Simulation summary

With HISS+SOC, we obtain for a KCaClBr2(110) slab (#63) (film thickness 12.1 Å) an electron affinity of 1.96 eV. With r2SCAN+D3(BJ), we obtain for an Y2PdAs2(10-10) slab (#186) (film thickness 14.7 Å) a surface energy of 1.82 J/m2. With SG4, we obtain for a CoPS(010) slab (#14) (film thickness 8.0 Å) (remark: doubtful: it includes the strain energy of another functional's geometry) a surface energy of 1.66 J/m2. Calculations on a neutral V(Ti) center in TaTi4C5 (#87) (30 atoms/cell) with r2SCAN+rVV10 yield a density of states within about 0.4 eV of the Fermi level of 0.254 states/eV per atom.